First-principles data

crystal & symmetry & case & expt. & method & result \\
\hline
Nb2ZrC & No. 65 & (110) slab & - & r²SCAN+rVV10 & γ_surf 2.75 J m⁻² \\
TaCuRb2S4 & No. 70 & - & - & r²SCAN+rVV10 & ρ_calc 4.11 g cm⁻³; energy above the convex hull of competing phases -13 meV per atom; cohesive energy per atom 4.58 eV atom⁻¹ \\
Ga7Te10 & No. 155 & - & - & DFT-HSE06 & theoretical smallest direct band-gap energy E_g,dir 1.62 eV \\
CuLaS2 & No. 14 & neutral copper vacancy (V_Cu), Cu-rich & - & DFT-r2SCAN & formation enthalpy 0.49 eV \\
SrLa2Te4 & I-42d & - & - & DFT-HSE06 & theoretical smallest direct band-gap energy E_g,dir 1.92 eV; bandgap calculated with spin–orbit coupling (SOC) 1.61 eV \\
NbLa2O5 & No. 62 & - & - & DFT-HSE06 & average volume per atom 16.1 A^3/atom \\
tetragonal ZnNi & - & - & - & DFT-r2SCAN & formation energy from the elements -0.25 eV atom⁻¹ \\
Bi2AgKO4 & No. 12 & - & - & r²SCAN+rVV10 & incompressibility 39 GPa \\
Rh3BaAs2 & No. 12 & - & - & DFT-r2SCAN & average volume per atom 19.9 A^3/atom \\
CuCsSe4 & No. 19 & - & - & DD-r²SCANH with spin-orbit coupling & theoretical band gap E_g 2.21 eV \\
As2O2Te & No. 139 & - & - & r²SCAN+rVV10 & average volume per atom 15.6 A^3/atom \\
SnMg32C15 & No. 229 & - & - & DFT-HSE06 & formation energy from the elements 0.27 eV atom⁻¹ \\
Zn8Cd7WSi16P32 & No. 82 & - & - & DFT-r2SCAN & ρ_calc 3.81 g cm⁻³; energy above the convex hull of competing phases 57 meV per atom; cohesive energy per atom 3.58 eV atom⁻¹ \\
VSrKO4 & No. 62 & (111) slab & - & r²SCAN+rVV10 & γ_surf 0.76 J m⁻² \\
Al4SrO7 & No. 15 & substitutional potassium on the strontium site (K_Sr) & - & the study of a defect (r²SCAN, against HSE06's band edges) & defect formation energy at mid-gap under the most favorable growth conditions 0.47 eV \\
luzonite-type InGa3P4 & P-43m & - & - & r²SCAN+rVV10 & ρ_calc 4.35 g cm⁻³; energy above the convex hull of competing phases 24 meV per atom; cohesive energy per atom 3.69 eV atom⁻¹ \\
bcc V & - & (411) slab & V (bcc, Im-3m): mean surface energy = 2.5 J/m² & DFT-r2SCAN & γ_surf 2.84 J m⁻² \\
SnBaS3 & No. 62 & - & - & derived from HSE06, and from the study of self-trapping (r²SCAN, with the carrier's self-interaction removed), with any spin-orbit correction & theoretical E_g (incl. any SOC shift) − STH level depth 1.31 eV \\
NiAs-type ScTe & - & (10-11) slab & - & r²SCAN+rVV10 & γ_surf 0.97 J m⁻² \\
Al2SbAs & I-42d & (110) surface & - & r²SCAN+rVV10 & γ_surf 0.84 J m⁻² \\
VRu16Ca7O48 & No. 162 & - & - & DFT-r2SCAN & incompressibility 114 GPa \\
W2SmLiO8 & No. 82 & - & - & DFT-r2SCAN & ρ_calc 7.14 g cm⁻³; energy above the convex hull of competing phases 17 meV per atom \\
AgAl5O8 & F-43m & (100) surface & - & r²SCAN+rVV10 & γ_surf 0.98 J m⁻² \\
CuHfGeAs & No. 129 & - & - & r²SCAN+rVV10 & elongation of the equilibrium crystal habit 1.02; equilibrium crystal shape (ECS) flatness 1; dominant facet family's share of the equilibrium crystal shape (ECS) area 37 %; average surface energy of the equilibrium crystal shape 1.515 J m⁻²; nanoparticle formation energy (size 5 nm) -0.391 eV atom⁻¹; sphericity of the Wulff shape 0.95 \\